When MoMgEu2O6 in C2/m is calculated with HSE06 hybrid DFT, the calculated lowest direct bandgap is 0.10 eV.

When Al4OsAcSi2 in P4/mmm is calculated with r2SCAN meta-GGA, the electron occupation of the 6d subshell per actinium atom is 2.3, the normalized first moment of the occupied Ac 6d projected density of states about E_F is -3.58 eV, the electron occupation of the 5f subshell per actinium atom is 0.6, the normalized first moment of the occupied Ac 5f projected density of states about E_F is -3.19 eV, the electron occupation of the 5d subshell per osmium atom is 7.5 and the normalized first moment of the occupied Os 5d projected density of states about E_F is -2.55 eV.

We ran r2SCAN meta-GGA on EuVO4 in I41/a and found that its calculated band gap is 0.46 eV.

We ran r²SCAN+rVV10 on UNaI4 in C2/m and found that its electron occupation of the 6d subshell per uranium atom is 1.9, its electron occupation of the 5f subshell per uranium atom is 3.3, its band center ε_5f − E_VBM of occupied U states is -0.20 eV, its electron occupation of the 5p subshell per iodine atom is 5.3 and its band center ε_5p − E_VBM of occupied I states is -3.12 eV.

We ran r²SCAN+rVV10 on FrSb2 in C2/m and found that its E(VB) − E(VB−1) is 0.57 eV.

We ran r²SCAN+rVV10 on UTlNaS3 in P21/m and found that its magnetization M is 0.33 μB per atom.

When Zn8Cu4Mg in I4/m is calculated with r2SCAN meta-GGA, the Cu-3d N(E_F) per eV per Cu atom is 0.047 and the Zn-3d N(E_F) per eV per Zn atom is 0.006.

We ran r²SCAN+U on Ca7NiIr2O12 in R32 and found that its Ni atomic magnetic moment μ(Ni) is 1.67 μ_B and its Ir atomic magnetic moment μ(Ir) is -0.44 μ_B.